First-principles data

A-type lanthanum oxide, zirconium-silicon pair (ZrLa–SiLa), charge +1, spin 1/2, about Cs symmetry, nucleus: La with 7 O at 2.37 to 2.65 Å, 3.6 Å from the atom with the most spin, mean of 2 alike by HSE06 hybrid DFT (remark: hardly checked against measurements for such a metal; this charge is never the stable one; the isotropic part lacks core polarization) -> smallest-magnitude principal value of the ¹³⁹La hyperfine tensor -0.96 MHz, ¹³⁹La A-tensor principal component (intermediate in magnitude) -1.91 MHz, eigenvalue of the ¹³⁹La hyperfine interaction tensor with the largest absolute value 10.2 MHz